DFT results

formula; space group; system; method; remark; result
rhombohedral O₆Sc₃V; R3̄, #148; Ti substituting for vanadium (site 2 of 2), 1 in every 4 substituted; r2SCAN; -; "length of lattice vector a 8.825 angstrom; c-axis lattice parameter 10.24 angstrom; ⟨d⟩ from the doped site to its 6 NNs 1.973 angstrom; ΔV_atom/V_atom 0.400 %"
tetragonal AuLaO; P4/nmm, #129; (101) surface, 10.6 Å slab; r2SCAN; -; electron affinity χ 3.21 eV
hexagonal Co₂Mo; P6₃/mmc, #194; (101̄0) surface, 8.0 Å slab; MS1; -; magnetization M 0.94 μ_B/atom
MgO₄Ru; -; (001) film, thickness ≈ 8 Å, indexed as {101} in the underlying tetragonal cell, S substituted for the outermost O; PBEsol; -; "⟨dNN⟩ 1.904 angstrom; distance between the outermost atomic planes 7.963 angstrom; distance from a substituent to the closest unsubstituted atom of the slab 2.175 angstrom"
triclinic O₂SnZn; P1̄, #2; (001) surface, 4.4 Å slab; PBEsol; -; "⟨dNN⟩ 1.957 angstrom; z_max − z_min of the slab's atomic positions 3.690 angstrom; shortest interatomic distance 1.899 angstrom"
rhombohedral ClF₆Na₃Sn₂; R3̄c, #167; -; SevenNet-l3i5 (machine-learned potential); -; ΔEf -2.42 eV atom⁻¹
rhombohedral Sb₃Te₂; R3̄m, #166; (112̄0) surface, 10.5 Å slab; HSE06; doubtful: it includes the strain energy of another functional's geometry; surface energy 0.41 J/m^2
tetragonal BaBiFS₂; P4/nmm, #129; (100) surface, 10.5 Å slab; HISS+SOC; -; electron affinity χ 4.73 eV
monoclinic ordered Hf₀.₂₅Zr₀.₇₅Si₂; Cm, #8; -; PET-OMAD-S (machine-learned potential); -; "G_VRH 93.09 GPa; Hill Young's modulus EH 224.7 GPa; highest phonon frequency at q = 0 for the cell used in the calculation 436.9 cm^-1; ΔE_mix vs. Cmcm HfSi₂ and Cmcm ZrSi₂ 0.075 meV/atom; ν_VRH 0.207; longitudinal acoustic velocity (polycrystalline average) 6.602 km s⁻¹"
trigonal ordered Hf₀.₂₅Zr₀.₅Ti₀.₂₅N; P3m1, #156; neutral missing N atom (next to 2 N, 3 Ti and 3 Zr), cell size N_atoms = 32; r²SCAN-L; -; near-Fermi-level density of states (DOS, window half-width ≈ 0.4 eV) 0.357 states/eV per atom
HgSn3SbAs; P21/m; -; BEEF-vdW; doubtful: it includes the strain energy of another functional's geometry; ΔEf 0.09 eV atom⁻¹
trigonal AuCu₂Sn₃; P3̄m1, #164; -; PET-MAD-S 1.6 (machine-learned potential); -; "C44 34.58 GPa; ν_VRH 0.348; longitudinal acoustic velocity (polycrystalline average) 3.579 km s⁻¹; transverse wave speed cT in a polycrystalline solid 1.726 km s⁻¹; Debye temperature ΘD from the average sound velocity 212.7 K"
Sc6InGa; P4/mmm; neutral Sc vacancy (next to 4 In and 8 Sc), 32-atom cell; LDA; doubtful: the average over energy may be far from the value at the Fermi level itself, and can even change the other way; near-Fermi-level density of states (DOS, window half-width ≈ 0.4 eV) 1.361 states/eV per atom
rhombohedral ordered In₀.₂Ga₀.₈P₀.₄Sb₀.₆; R3m, #160; (112̄0) surface, 8.4 Å slab; HSE06; -; ionisation energy 5.18 eV
wurtzite-derived Mg₂N₃P; -; Ti substituting for Mg, 1 in every 12 substituted; r²SCAN+rVV10; -; substitution energy E_sub 1.39 eV
monoclinic AgAu₃Sn; Cm, #8; -; PBEsol; -; "transverse wave speed cT in a polycrystalline solid 1.181 km s⁻¹; Debye temperature ΘD from the average sound velocity 152.3 K"